Computed values

surface dissociation step C2H6(ad) → 2 CH3(ad) on RhAl(110), Al/Rh termination | rev-vdW-DF2 (remark: not checked against measurements) | reaction energy at infinite separation of the adsorbed species 0.60 eV
elementary step SiH2I* → SiHI* + H* on the Si-terminated (011) surface of IrSi (axes b < a < c) | rev-vdW-DF2 (remark: not checked against measurements) | reaction energy at infinite separation of the adsorbed species -0.26 eV
surface reaction CCHC(C)CH(C)O_ads → CCHC(C)CHC_ads + O_ads on single-crystal Ru(10-11) | optB88-vdW//rev-vdW-DF2 (remark: not checked against measurements) | reaction energy at infinite separation of the adsorbed species -1.68 eV
formation of CH3* and H* from CH4* on the Al/Ni-terminated NiAl(110) slab with Al preadsorbed at an areal density of 12.8 nm⁻², surface cell area 0.94 nm² | rev-vdW-DF2 (remark: not checked against measurements; the surface itself rearranges) | reaction energy at infinite separation of the adsorbed species 0.16 eV
the reaction MoO2(C2H4)F* → MoO2F* + C2H4* on Mo(110) | RPBE//rev-vdW-DF2 (remark: this method puts whole depositions too far uphill) | reaction energy at infinite separation of the adsorbed species -0.32 eV
amorphous HfO2 film surface with an areal OH density of 6.7/nm², reaction [C4H9S]* + Hf(OtBu)4 → OtBu* + [C4H9S]Hf(OtBu)3 (Hf(OtBu)4 = tetrakis(tert-butoxo)hafnium) at a full inhibitor layer of butanethiol (bound by BuSH + OH* → C4H9S* + H2O; 3.3 per nm²), 1.19 nm² supercell | r²SCAN+rVV10 (remark: not checked against measurements; one patch of a glass that a learned potential made) | E(adsorbed products) − E(separated reactants) -0.53 eV
bare (110) face of tungsten, reaction [S]* + MoO2Cl2 → Cl* + [S]MoO2Cl* at a full inhibitor layer of butanethiol (bound by BuSH → C4H9* + S* + ½ H2; 2.7 per nm²), 1.48 nm² supercell | optB88-vdW//r²SCAN+rVV10 (remark: not checked against measurements) | E(adsorbed products) − E(separated reactants) -0.83 eV | ΔE_rxn (separated reactants → separated products) 3.38 eV
surface reaction Sc(CH3CH(CH2)CH3)Cl2(ads) → ScCl2(ads) + CH3CH(CH2)CH3(ads) on Al3Sc(111) with mixed Al/Sc termination | rev-vdW-DF2 (remark: this method puts whole depositions too far uphill) | reaction energy at infinite separation of the adsorbed species 0.12 eV
Br loss from adsorbed MoO2(NH)Br2 to give MoO2(NH)Br* and Br* on β-Mo2N(001) with Mo/N termination | r²SCAN+rVV10//rev-vdW-DF2 (remark: this method puts whole depositions too far uphill; the program warned about an electronic state) | reaction energy at infinite separation of the adsorbed species -1.50 eV
amorphous Al2O3 film surface with an areal OH density of 7.2/nm², reaction O-H* + MoCl5 → O-MoCl4* + HCl, 1.11 nm² supercell | r²SCAN+rVV10 (remark: not checked against measurements; one patch of a glass that a learned potential made; other bonds change too; the slab has a lower form) | E(adsorbed products) − E(separated reactants) -2.12 eV | ΔE_rxn (separated reactants → separated products) -1.59 eV | desorption energy E_des of the gas-phase product 0.53 eV
the reaction SiHCH3* → SiCH3* + H* on Si-terminated MnP-type RhSi(011) (axes b < a < c) | rev-vdW-DF2 (remark: not checked against measurements) | reaction energy at infinite separation of the adsorbed species 0.02 eV
dissociation of adsorbed CH2CH into CH2C* and H* on Si-terminated t-WSi2(112) (tetragonal) | optB88-vdW//rev-vdW-DF2 (remark: not checked against measurements; the surface itself rearranges) | reaction energy at infinite separation of the adsorbed species -0.14 eV
reaction Rh(acac)(CO)2* + O* → Rh(CH3C(O)CHC(CH2)O)(CO)2* + OH* on Rh(211), acac: acetylacetonate | r²SCAN+rVV10//rev-vdW-DF2 (remark: this method puts whole depositions too far uphill; the slab's lower magnetic state isn't used) | reaction energy at infinite separation of the adsorbed species -0.54 eV
Mo(OH)Cl4* → MoOCl4* + H* on the Si-terminated Mo3Si(110) surface | optB88-vdW//rev-vdW-DF2 (remark: this method puts whole depositions too far uphill) | reaction energy at infinite separation of the adsorbed species 0.00 eV
reaction Al(C2H5)* + H* → Al* + C2H6* on Al-terminated θ-CuAl2(001) | RPBE//rev-vdW-DF2 (remark: this method puts whole depositions too far uphill) | reaction energy at infinite separation of the adsorbed species -0.58 eV
amorphous SiO2 film surface with an areal OH density of 4.1/nm², reaction [C6H4N3]* + Ru(tmm)(CO)3 → [C6H4N3]Ru(tmm)(CO)2* + CO (Ru(tmm)(CO)3 = tricarbonyl(trimethylenemethane)ruthenium) at a full inhibitor layer of benzotriazole (bound by benzotriazole + OH* → C6H4N3* + H2O; 2.1 per nm²), 1.45 nm² supercell | optB88-vdW//r²SCAN+rVV10 (remark: not checked against measurements; one patch of a glass that a learned potential made; the separated products may be too high; the slab has a lower form) | ΔE_rxn (separated reactants → separated products) 0.18 eV
a-Si3N4 with 4.3 NH2/nm² and 4.3 NH/nm², reaction N-H* + SiMe2Cl2 → N-SiMe2Cl* + HCl (SiMe2Cl2 = dichlorodimethylsilane), 1.16 nm² supercell | rev-vdW-DF2//r²SCAN+rVV10 (remark: not checked against measurements; its edge-sharing tetrahedra may be unusually reactive; one patch of a glass that a learned potential made; other bonds change too; the adsorbed by-product has given its proton to another atom; the slab has a lower form) | E(adsorbed products) − E(separated reactants) -1.14 eV | desorption energy E_des of the gas-phase product 0.95 eV
the reaction ZnCl* + H* → Zn* + HCl* on Ni(111) | rev-vdW-DF2 (remark: this method puts whole depositions too far uphill) | reaction energy at infinite separation of the adsorbed species 1.46 eV
reaction SiN(CH3)2* → N(CH3)2* + Si* on Si-terminated C54-TiSi2(111) | r²SCAN+rVV10//rev-vdW-DF2 (remark: not checked against measurements; the surface itself rearranges) | reaction energy at infinite separation of the adsorbed species -0.23 eV
elementary step HCHO* → CH2* + O* at the Ni/Si-terminated (111) surface of NiSi | RPBE//rev-vdW-DF2 (remark: not checked against measurements) | reaction energy at infinite separation of the adsorbed species -0.94 eV
SiBrI2* → SiI2* + Br* on the Si-terminated TaSi2(10-12) surface | rev-vdW-DF2 (remark: not checked against measurements) | reaction energy at infinite separation of the adsorbed species -0.28 eV
the reaction TiCp(NH)Cl* → TiCp(NH)* + Cl* on N/Ti-terminated TiN(100) | RPBE//rev-vdW-DF2 (remark: this method puts whole depositions too far uphill) | reaction energy at infinite separation of the adsorbed species 0.57 eV
SiClCH2CHCH2* → SiCH2CHCH2* + Cl* on the Si-terminated CoSi2(111) surface | rev-vdW-DF2 (remark: not checked against measurements) | reaction energy at infinite separation of the adsorbed species 0.17 eV
CH3CH(CH3)OH* → CH3CH(CH3)O* + H* on the Al-terminated Al3Ti(110) surface | r²SCAN+rVV10//rev-vdW-DF2 (remark: not checked against measurements) | reaction energy at infinite separation of the adsorbed species -0.88 eV